First-principles data

MnCoGe (space group P63/mmc), -2.25% uniaxial strain along [11-20] / HISS / calculated E_gap 0.00 eV
Cu2HgSiS2TeSe (space group P1), -4.5% biaxial strain in the (001) plane, other dimensions held / PBEsol / calculated E_gap 0.52 eV
BaSrLaBiO6 (space group Cm), on the lattice of BaSrLaTaO6 / B1WC / calculated E_gap 3.72 eV
OCl2 (space group I4_1/amd, no. 141), under an applied pressure of 2 GPa / GLLB-SC / calculated E_gap 2.73 eV
hcp cobalt (space group P6_3/mmc, no. 194), ε_[1-100] = -1.6%, uniaxial / HSE06 / calculated E_gap 0.00 eV [expt.: unstrained Co (P63/mmc): band gap 0 eV (a metal, no gap)]
HfMo5 (space group Cmmm) / HISS / calculated E_gap 0.00 eV
B1 yttrium monoselenide, ε_[001] = -0.8%, uniaxial / r2SCAN / calculated E_gap 0.00 eV [expt.: unstrained YSe (Fm-3m): band gap 0 eV (a metal, no gap)]
NbW2Ge2Si4 (space group Fmm2, no. 42) / HSE06 / calculated E_gap 0.00 eV